First-principles data

According to r2SCAN+rVV10 with HSE06 band edges, a substitutional P impurity at the Mg site in Mg3CdTe4 in P-43m, #215 (ordered alloy) (remark: a charge may not be stable) has an upper limit of the stable charge-state range of 2 e and a lowest thermodynamically stable charge state of -2 e.

At the DD-RSH-CAM level, a substitutional Mn impurity at the W site in WO3 in P21/c, #14 (remark: this method missed its lab check) shows an upper limit of the stable charge-state range of 1 e and a lowest thermodynamically stable charge state of -5 e.

According to DD-RSH-CAM, a substitutional K impurity at the Al site in Al8SbAs7 in F-43m, #216 (ordered alloy, 16e Wyckoff site, 4-fold As coordination, average bond length 2.48 Å) (remark: a charge may not be stable) has an upper limit of the stable charge-state range of 1 e.

According to DD-RSH-CAM, Pd on Mg's site in MgAl2O4 spinel in Fd-3m (remark: the carriers may be the host's own; a charge may not be stable) has an upper limit of the stable charge-state range of 3 e.

According to DD-RSH-CAM, a substitutional vanadium impurity at the Y site in YAl3N4 in Cm, #8 (ordered alloy) (remark: this method missed its lab check) has an upper limit of the stable charge-state range of 2 e and a lowest thermodynamically stable charge state of 0.00 e.

According to DD-RSH-CAM, Ir on Mg's site in MgZn3Se4 in P-43m (an ordered alloy) (remark: a charge may not be stable) has an upper limit of the stable charge-state range of 3 e.

At the DD-RSH-CAM level, a substitutional Li impurity at the Mo site in 3R-MoS2 shows an upper limit of the stable charge-state range of 0.00 e.

According to DD-RSH-CAM, B on O's site in cubic La2O3 in Ia-3 (remark: a further charge may be stable) has an upper limit of the stable charge-state range of 5 e and a lowest thermodynamically stable charge state of -3 e.

At the r2SCAN with HSE06 band edges level, a substitutional Li impurity at the Ga site in luzonite Ga3AlAs4 (ordered alloy) shows an upper limit of the stable charge-state range of 0.00 e and a lowest thermodynamically stable charge state of -2 e.

At the DD-RSH-CAM level, a substitutional Re impurity at the Zn site in Zn4SeS3 in P-43m, #215 (ordered alloy) shows an upper limit of the stable charge-state range of 3 e and a lowest thermodynamically stable charge state of -1 e.

According to HSE06, a Pd interstitial in InAl7N8 in Cm, #8 (ordered alloy) (remark: a lower state may be missing; a further charge may be stable; a charge may not be stable; this method missed its lab check) has an upper limit of the stable charge-state range of 3 e.

At the DD-RSH-CAM level, a substitutional In impurity at the Bi site in rhombohedral Bi2Te3 in R-3m, #166 (remark: a further charge may be stable; a charge may not be stable; this method missed its lab check) shows an upper limit of the stable charge-state range of 0.00 e and a lowest thermodynamically stable charge state of -1 e.

According to DD-RSH-CAM, a substitutional Sr impurity at the Li site in ferroelectric LiNbO3 in R3c, #161 (remark: a further charge may be stable; this method missed its lab check) has an upper limit of the stable charge-state range of 1 e and a lowest thermodynamically stable charge state of 0.00 e.

According to HSE06, Fe on Ge's site in rutile GeO2 in P42/mnm (remark: a further charge may be stable; this method missed its lab check) has an upper limit of the stable charge-state range of 1 e and a lowest thermodynamically stable charge state of -1 e.

According to r2SCAN with HSE06 band edges, a substitutional Er impurity at the Hf site in zircon-type HfSiO4 (remark: a further charge may be stable; this method missed its lab check) has an upper limit of the stable charge-state range of 0.00 e and a lowest thermodynamically stable charge state of -1 e.

At the r2SCAN with HSE06 band edges level, I on P's site in Ga3AlP4 in P-43m (an ordered alloy) (remark: a further charge may be stable) shows an upper limit of the stable charge-state range of 2 e and a lowest thermodynamically stable charge state of 0.00 e.